First-principles data

When LuScSe2O6F2 (space group Pm) is calculated with mTASK (remark: doubtful), the average electron effective mass is 1.94 mₑ.
When SrGa2S2Se2 (space group Cccm) is calculated with DFT (r2SCAN), the average electron effective mass is 0.43 mₑ.
When NbOsP (space group F-43m) is calculated with hybrid DFT (HSE06), the average electron effective mass is 0.28 mₑ.
When CaSb2TiO6 (space group R3) is calculated with PBEsol+U (remark: doubtful), the average electron effective mass is 1.51 mₑ.